Calculated properties

Task: estimate the HSE12s result for the Ba4PI5(100) surface (C2/m, No. 12) (10.1-Å-thick slab).
Answer: calculated min. direct gap 2.493 eV

Task: estimate the r²SCAN result for the (10-11) facet of CaZrO3 (calcium zirconium trioxide) (R-3, No. 148) (9.2-Å-thick slab).
Answer: calculated min. direct gap 4.308 eV

Task: estimate the HSE12 result for CuAl2AsSe2 (I-4m2, No. 119).
Answer: calculated min. direct gap 2.184 eV

Q: What does TASK give for the full-Heusler Ba2AuSb(110) surface (14.3-Å-thick slab)?
A: The calculated min. direct gap is 1.388 eV.

Q: What does PBEsol give for the Sn2Te5(010) surface (C2/m, No. 12) (6.4-Å-thick slab) (remark: doubtful: the gap is so narrow that the bands may be crossed or inverted)?
A: The calculated min. direct gap is 0.293 eV.

Task: estimate the PBEsol result for K2HgSeTe (P21/m, No. 11).
Answer: calculated min. direct gap 0.711 eV

Task: estimate the sX-LDA result for the TaIrO4(100) surface (C2/m, No. 12) (17.8-Å-thick slab).
Answer: calculated min. direct gap 2.455 eV

Task: estimate the HISS result for In4Ga2Te3Se3 (Cm, No. 8).
Answer: calculated min. direct gap 1.231 eV

Q: What does PBEsol give for a film, in (11-20) orientation, of Y2PtAs2 (≈8-Å-thick layer, indices in the ordered crystal's lattice basis) (remark: doubtful: the gap is so narrow that the bands may be crossed or inverted)?
A: The calculated min. direct gap is 0.068 eV.

Task: estimate the HSE06 result for the B2NP(110) surface (Pmc21, No. 26) (5.0-Å-thick slab).
Answer: calculated min. direct gap 3.221 eV

Task: estimate the PBEsol result for the (11-20) surface of Hg2Zn3Se3Te2 (R3m) (8.5 Å film).
Answer: calculated min. direct gap 1.111 eV

Task: estimate the LDA result for the ordered Cd0.25Hg0.5Zn0.25S(100) surface (I-42m, No. 121) (14.3-Å-thick slab).
Answer: calculated min. direct gap 0.684 eV